Computed values

## Co(CH2CHCH2)(CO) adsorbate on CoSi2(111), Si-terminated
rev-vdW-DF2 results
nearest surface Si distance from adsorbate Co: 2.30 angstrom
shortest Co-Co bond length at the adsorbate/surface interface: 2.45 angstrom
nearest surface Si distance from adsorbate C: 1.92 angstrom
nearest surface Co distance from adsorbate C: 1.94 angstrom
longest Co–C bond in the adsorbed species: 2.15 angstrom
longest intra-adsorbate C-C bond length: 1.50 angstrom

## Co(tmeda)Cl2 adsorbed on Co/Si-terminated CoSi(100), tmeda: tetramethylethylenediamine
rev-vdW-DF2 results
nearest surface Si distance from adsorbate Co: 2.19 angstrom
shortest Co-Co bond length at the adsorbate/surface interface: 2.59 angstrom
nearest surface Co distance from adsorbate N: 2.21 angstrom
nearest surface Co distance from adsorbate Cl: 2.23 angstrom
longest C–N bond in the adsorbed species: 1.49 angstrom
d(C–C) in the adsorbate: 1.52 angstrom